Within rev-vdW-DF2//r²SCAN+rVV10, the reaction O-H* + Ta(NMe2)5 → O-Ta(NMe2)4* + HNMe2 (first ligand exchange) on hydroxylated monoclinic HfO2(001), with 7.6 bridging OH per nm² (1.06 nm² cell) (remark: r2SCAN+rVV10 missed its lab check on barriers; the path ends above the lowest product, and the step's own rise may be far lower) is found to have an overall energy barrier including desorption (largest rise from any state to a later one) of 0.32 eV.

The etch step (*O)3SiF + HF(g) + H2O(g) → (*O)2SiF2 + *OH + H2O(g) (HF breaking the Si-O back bond, with H2O as the proton's relay; once the site has reacted with 1 HF) on bare α-quartz SiO2(0001), dangling bonds closed as Si–O–Si bridges (periodic slab with a lateral area of 1.44 nm²) was studied in HSE06-D3(BJ)//r²SCAN+rVV10 with a ωB97M-V cluster correction (remark: r2SCAN+rVV10 missed its lab check on barriers; a better way to the gas may need less), where its overall energy barrier (largest increase from any state to a subsequent one, including desorption) equals 0.98 eV.

Within r²SCAN+rVV10, the reaction N-H* + ZrCl4 → N-ZrCl3* + HCl (first ligand exchange) on (0001) surface of β-Si3N4 covered by 6.0 NH2 and 6.0 NH per nm² (1.50 nm² slab cell) (remark: this method missed its lab check on barriers; a higher saddle may lie on the way; other bonds change too; the path ends above the lowest product, and the step's own rise may be far lower) is found to have an overall energy barrier including desorption (largest rise from any state to a later one) of 1.32 eV.

The ligand transfer F* + AlCl(CH3)2 → Cl* + AlF(CH3)2, which hands Cl to a top Al atom (originally bonded to 4 F and 2 O) on glassy AlOF (lateral cell area of 1.39 nm²) was studied in ωB97M-V//r²SCAN+rVV10 (remark: r2SCAN+rVV10 missed its lab check on barriers; a higher saddle may lie on the way; a lower path may exist; a more strongly bound state lies off this path; one site of one small amorphous model; the barrier may be largely the molecule's release from another site; the starting site has a lower form), where its overall barrier including desorption (largest rise from any state to a later one) equals 2.17 eV.

outward diffusion of N at the W(110) surface (the most weakly bound atom of an adsorbed layer of 10.5 N atoms/nm² (6 per cell), with the others left on the surface, from its most stable site 2.15 to 4.3 Å deep to that up to 2.15 Å deep) was studied in r²SCAN+rVV10 on rescaled rev-vdW-DF2 geometries (remark: not checked against measurements), where its overall barrier height excluding zero-point energy equals 1.35 eV.

The reaction O-H* + ZrCp(NMe2)3 → O-Zr(C5H5)(NMe2)2* + HNMe2 (first ligand exchange) on hydroxylated wurtzite ZnO(0001) with 5.6×10¹⁴ cm⁻² bridging OH groups (1.08 nm² slab cell) was studied in rev-vdW-DF2//r²SCAN+rVV10 (remark: r2SCAN+rVV10 missed its lab check on barriers; other bonds change too; the path ends above the lowest product, and the step's own rise may be far lower; the polar slab has an unscreened field), where its overall energy barrier including desorption (largest rise from any state to a later one) equals 0.32 eV.

Within RPBE//r²SCAN+rVV10, the reaction O-H* + Ga(acac)3 → O-Ga(acac)2* + Hacac (first ligand exchange) on β-phase Ga2O3(010) surface after hydroxylation, with areal densities of 5.8 nm⁻² for terminal OH and 5.8 nm⁻² for bridging OH (1.37 nm² slab cell) (remark: r2SCAN+rVV10 missed its lab check on barriers; the path ends above the lowest product, and the step's own rise may be far lower) is found to have an overall energy barrier including desorption (largest rise from any state to a later one) of 2.26 eV.

The etch step *OH + *OH → *O + H2O(g) (H2O forming from OH and a neighbouring OH; once the site has reacted with 2 HCl) on bare rutile GeO2(110) slab (periodic slab with a lateral area of 1.07 nm²) was studied in r²SCAN+rVV10 (remark: not checked against measurements; a better way to the gas may need less; sensitive to the slab's thickness; the initial surface may have a lower form), where its overall energy barrier (largest increase from any state to a subsequent one, including desorption) equals 3.43 eV.